First-principles data

formula & space group & theory & result \\
\hline
CrNi$_{14}$Si & P4/mmm & r2SCAN meta-GGA & average atomic basin volume of chromium from Bader analysis 9.5 Å^3; average atomic basin volume of nickel from Bader analysis 10.7 Å^3; average atomic basin volume of silicon from Bader analysis 11.1 Å^3 \\
Mg$_2$Ni$_3$Ga$_4$ & Fmmm & r2SCAN meta-GGA & Ni 3d projected DOS at the Fermi level (states/eV per Ni atom) 0.72; Ga 4s projected DOS at the Fermi level (states/eV per Ga atom) 0.070; Ga 4p projected DOS at the Fermi level (states/eV per Ga atom) 0.42 \\
TlMnScS$_3$ & Cmcm & r2SCAN meta-GGA & average electron effective mass 2.30 m_0 \\
CeRhSi3 & I4mm & r2SCAN meta-GGA & net magnetization 0.00 μB/atom \\
Ca$_2$CoNbO$_6$ & P2$_1$/m & r2SCAN+U & max. atomic-sphere spin moment m$_s$ 2.97 μB; energy of the lowest competing magnetic order relative to the lowest altermagnetic order -12 meV per magnetic atom \\
Ca$_3$Cu$_2$Au$_9$ & Immm & r2SCAN meta-GGA & enthalpy of formation -0.49 eV/atom \\
Ir$_3$Si$_5$ & P2$_1$/c & r2SCAN meta-GGA & electron effective mass along b 1.9 m_0; conduction-band effective mass at 25° from the a axis 2.8 m_0; electron effective mass along a direction 25° from the reciprocal axis c* 4.8 m_0 \\
TaCoZn & Cmcm & r2SCAN meta-GGA & calculated energy gap including spin-orbit interaction 0.00 eV \\
CaIrZn & Imma & r2SCAN meta-GGA & bulk resistivity times mean free path along the axis where the product is largest 17.5 ×10⁻¹⁶ Ω m² \\
K$_3$Y$_2$ScSe$_6$ & C2/m & r2SCAN+rVV10 & first-neighbor distance r(Sc–Se) 2.76 angstrom; first-neighbor distance r(Y–Se) 2.87 angstrom; first-neighbor distance r(K–Se) 3.23 angstrom \\
CrSi$_2$ & Fddd & r2SCAN meta-GGA & first-neighbor distance r(Cr–Si) 2.45 angstrom \\
HfIr2 & I41/amd & r2SCAN meta-GGA & bulk resistivity times mean free path along the axis where the product is largest 32.3 ×10⁻¹⁶ Ω m² \\